titanium aluminum antimonide Ti8AlSb2 (space group C2/m), (001)-oriented surface, 12.7 Å film | r²SCAN | calculated electronic band gap 0.00 eV
zirconium aluminum arsenide Zr6AlAs2 (space group P-62m) | MS-B86bl | volume 20.3 Å3/atom
intermetallic Ta4W (space group I4/m), (100)-oriented surface, 10.9 Å film | r²SCAN+SOC | work function φ 4.06 eV
indium aluminum selenide InAlSe2 (space group I4/mcm), Te_Se, 1 in 16 | r²SCAN | lattice parameter along the a axis 8.309 Å | cell parameter along the c axis 6.061 Å | average bond length at the dopant site (2 nearest neighbors) 2.609 Å | atomic volume change ΔΩ/Ω0 1.605 %
zirconium titanium oxide Zr3TiO8 (space group P-43m), Bi_Ti, 1 in 4 | r²SCAN | lattice parameter along the a axis 5.111 Å | average bond length at the dopant site (4 nearest neighbors) 2.098 Å | atomic volume change ΔΩ/Ω0 1.962 %
manganese aluminum silicide Mn2Al3Si2 (space group Cm), (010)-oriented surface, 7.5 Å film | vdW-DF-cx | magnetization M 0.22 μ_B/atom
Ta2W2S7Se (space group Cm), sheet, 1 layer | HSE06+D3(BJ) | calculated electronic band gap 0.45 eV
YHSe2, neutral V_Se (3-fold site) in a sheet, 32-atom cell | HSEsol (remark: doubtful) | ionization energy 6.72 eV
barium yttrium oxide Ba3Y2O6 (space group I4/mmm), (101)-oriented surface, 12.8 Å film | r²SCAN | electron affinity 0.95 eV
HgTe (space group F-43m), Sb substituting for Hg, 6.25% Sb | r²SCAN | real part of the complex refractive index at 193 nm 1.515 | extinction coefficient κ (λ = 193 nm) 2.006
palladium indium antimonide Pd3In2Sb (space group Cmcm), (100)-oriented surface, 12.2 Å film | r²SCAN | density of states within about 0.2 eV of the Fermi energy 0.491 states/eV per atom
Y5Rh2Pt (space group Fmmm), neutral Y interstitial, 32-atom cell, from the pure elements | r²SCAN+rVV10 | formation energy 2.61 eV